First-principles data

Q: What does r²SCAN+rVV10 give for Al₂Si₄O₁₀(O₂) (#2)?
A: The density is 2.77 g/cm³, the energy above competing phases is 82 meV/atom and the cohesive energy is 6.29 eV/atom.

Task: estimate the DFT-r2SCAN result for RbTlIn₆Ga₄O₁₆ (#10).
Answer: magnetic moment 0.00 μB per atom